DFT results

r2SCAN meta-GGA predicts that a Ga atom (bonded to 4 O; 3.71 Å from the defect) at interstitial H (charge +1; as a hydroxyl; nearest metals Ga at 2.4 Å, Zn at 2.5 Å, Ga at 2.9 Å, In at 3.0 Å and In at 3.0 Å) in amorphous multicomponent oxide with In, Ga and Zn cations in a mole ratio of 1:3:2 (remark: such values missed their lab check; a learned potential made the glass) has a quadrupole interaction constant C_Q of the ⁷¹Ga nucleus of -14.3 MHz and an electric field gradient asymmetry parameter of 0.60.
r2SCAN meta-GGA predicts that a Ga atom (bonded to 4 O at 1.83 to 1.93 Å) in a-In-Ga-O (cation ratio In:Ga = 1:5) (sample 2, generated by quenching, no defect introduced) (remark: such values missed their lab check; a learned potential made the glass) has a quadrupole interaction constant C_Q of the ⁷¹Ga nucleus of 13.7 MHz and an electric field gradient asymmetry parameter of 0.24.
LAK on r2SCAN geometries gives a Ga atom (with a share of the trapped electrons; neighbours O at 1.93, 1.99, 2.01 and 2.08 Å; nearest metal Zn at 2.39 Å; 2.26 Å from the defect) at an O vacancy holding one H (charge -1; as H on metal; the missing O was bonded to 1 Ga and 3 Zn; nearest metals Zn at 1.4 Å, Zn at 1.9 Å, Zn at 2.0 Å, Ga at 2.3 Å and Zn at 3.3 Å) in a-Ga-Zn-O (cation ratio Ga:Zn = 1:5) (remark: such values missed their lab check; a learned potential made the glass; it may ionize in a larger cell; metals trap two of the electrons, and in HSE06 such forms are almost never as stable as charge +1) a quadrupole interaction constant C_Q of the ⁷¹Ga nucleus of -22.2 MHz and an electric field gradient asymmetry parameter of 0.57.
r2SCAN meta-GGA gives a Ga atom (neighbours O at 1.81, 1.87, 1.89 and 1.90 Å; nearest metal Ga at 2.97 Å; 2.11 Å from the defect) at an O vacancy (charge +2; the missing O was bonded to 2 In and 1 Ga; nearest metals Ga at 2.1 Å, In at 2.4 Å, In at 2.8 Å, Ga at 3.5 Å and In at 3.8 Å) in amorphous InGaZnO4 generated with a cooling rate of 270 K/ps (remark: such values missed their lab check; a learned potential made the glass; includes a lasting rearrangement of the glass) a quadrupole interaction constant C_Q of the ⁷¹Ga nucleus of 36.6 MHz and an electric field gradient asymmetry parameter of 0.38.